When In-substituted wurtzite AlN (25% of all cation sites) with neighboring c-plane cation layers filled one by one (stress: 0, cell: Al36In12N48, polarization switching: homogeneous, path: via layered hexagonal) is calculated with HSE06 on r2SCAN+rVV10 geometries (remark: not checked against measurements), the activation barrier for ferroelectric switching is 377.3 meV per formula unit.
When ZrO2 (polar orthorhombic, Pca2_1) with Y on 6.25% of cation sites and O-site vacancies of which 1.56% of O sites are compensating and 3.12% uncompensated (0 GPa, one Zr30Y2O61 quasirandom supercell, spatially uniform +P to −P switching, cross-plane oxygen motion through Pbcm) is calculated with r2SCAN (remark: not checked against measurements), the activation barrier for ferroelectric switching is 138.2 meV per formula unit, the reaction energy of polarization switching, E_final − E_initial, without dopant rearrangement is 20.4 meV per formula unit and the ferroelectric polarization Ps along c, half of the total reversal 2P_s is 68.2 μC/cm².